First-principles data

alpha-aluminum oxide in R$\bar{3}$c, No. 167, Au$_{Al}$ defect, charge +1, spin 1/2, about C1 symmetry, nucleus: Al with 6 O at 1.82 to 2.02 Å, 2.86 Å from the atom with the most spin; HSE; e²qQ/h of ²⁷Al: -2.47 MHz; asymmetry of the EFG tensor: 0.50; Voronoi spin population of the atom: -0.003 electrons; s-orbital spin population in the atom's PAW sphere: -0.001 electrons; spin-up minus spin-down p occupation in the atom's PAW sphere: -0.001 electrons; N$_d$↑ − N$_d$↓ in the atom's PAW sphere: -0.001 electrons